DFT results

Calculations on the reaction AlH2Cl* → AlHCl* + H* on Al/Ir-terminated IrAl(110) with harmonic transition-state theory on RPBE//rev-vdW-DF2 (remark: a bond is so stretched that an adsorbate may be little more than its pieces) yield a log10(kf/s⁻¹) at 200 °C of 13.0, a log10(kf/s⁻¹) at 300 °C of 13.1, a log10(kf/s⁻¹) at 400 °C of 13.1 and a 300 °C reverse rate constant per site at unit coverages, log10(k/s⁻¹) of 10.2.
Calculations on the reaction O-H* + MoCl5 → O-MoCl4* + HCl on a-Ta₂O₅ with a surface OH coverage of 4.7 per nm² (1.27 nm² surface unit cell) with optB88-vdW//r2SCAN+rVV10 (remark: r2SCAN+rVV10 missed its lab check on barriers; a higher saddle may lie on the way; one patch of a glass that a learned potential made; other bonds change too; the slab has a lower form) yield a ΔE‡ relative to the separated reactants of -2.11 eV.
With scalar-relativistic ωB97M-V, we obtain for a pair of neutral Be and Re atoms in vacuum (lowest-energy electronic solution found, vs. two non-interacting atoms) (remark: not checked against measurements) an interaction energy at a separation of 0.45 Å of 657.6 eV, an interaction energy at a separation of 0.5 Å of 480.0 eV and an interaction energy at a separation of 0.6 Å of 270.6 eV.
With PBEsol, we obtain for O atoms dispersed at random in the lattice interstices of hexagonal titanium (space group #194) (defect-to-lattice-site ratio 3.1:100) a d_min(O–O) of 2.91 angstrom, a d_min(O–Ti) of 2.03 angstrom and a d_min(Ti–Ti) of 2.79 angstrom.